Computed values

At the HSE06 hybrid DFT level, the (010) surface of Sc3Co2Si4 (C2/m) (5.8 Å film) shows a density of states within about 0.2 eV of the Fermi level of 0.447 states/eV per atom.